InV2Cl6 (P2/m) | r2SCAN+rVV10 | incompressibility 17 GPa